Computed values

Within rev-vdW-DF2//r2SCAN+rVV10, the reaction O-H* + CrCp2 → O-Cr(C5H5)* + CpH (first ligand exchange) on silanol-terminated SiO₂(101) in the α-cristobalite structure, αOH = 4.9 OH/nm² (single silanols only) (1.63 nm² cell) (remark: r2SCAN+rVV10 missed its lab check on barriers; a spin crossing wasn't calculated) is found to have a transition-state energy relative to the adsorbed state of 0.93 eV, a relative energy of the transition state (zero = separated reactants) of 0.31 eV and a reverse activation energy from the adsorbed products of 0.76 eV.

The reaction Ta-N-H* + Ti(NMe2)4 → Ta-N-Ti(NMe2)3* + HNMe2 (next cycle's ligand exchange; following N-H* + TaCl5 → N-TaCl4* + HCl and then N-TaCl4* + NH3 → N-TaCl3(NH2)* + HCl and then N-TaCl3(NH2)* + NH3 → N-TaCl2(NH2)2* + HCl and then N-TaCl2(NH2)2* + NH3 → N-TaCl(NH2)3* + HCl and then N-TaCl(NH2)3* + NH3 → N-Ta(NH2)4* + HCl; the grafted Ta is bonded to one NH of the surface) on β-Si₃N₄(0001) (NH₂: 6.0/nm², NH: 6.0/nm²) (1.50 nm² cell) was studied in r2SCAN+rVV10 (remark: this method missed its lab check on barriers; a lower path may exist; other bonds change too), where its Ea from the initial state of the path equals 0.64 eV, its transition state energy ETS referenced to the non-interacting reactants equals -0.60 eV, its reverse activation energy relative to the adsorbed products equals 0.53 eV and its largest energy rise from any state to any later state along the reaction coordinate, including product desorption equals 0.86 eV.

Within HSE06-D3(BJ)//r2SCAN+rVV10, the reaction SiHCl2* → SiCl2* + H* (decomposition of an adsorbed fragment; the group's H moves to a surface Si atom that is three or more bonds from its site, and its Si atom bonds to a surface Si atom that is two bonds from its site) at the two atoms of one dimer (Si-SiHCl2 and Si-H) on Si(001)-(2×1), bare except at the reaction site (2.36 nm² cell) (remark: r2SCAN+rVV10 missed its lab check on barriers; a lower path may exist; the reference surface relaxed to a lower form) is found to have an E_act of 1.54 eV.

Within RPBE//r2SCAN+rVV10, the etch step (*Ge)2Ge(OH)2 + HF(g) → (*Ge)GeF(OH)2 + *GeH (HF breaking the Ge-Ge back bond; once the site has reacted with 1 H2O) on Ge(111), with one H on each top Ge atom (1.25 nm² cell) (remark: r2SCAN+rVV10 missed its lab check on barriers; a higher saddle may lie on the way) is found to have an intrinsic activation barrier (referenced to the adsorbed reactants) of 1.87 eV, a transition state energy ETS referenced to the free reactants of 1.49 eV and an Ea (reverse) of 1.24 eV.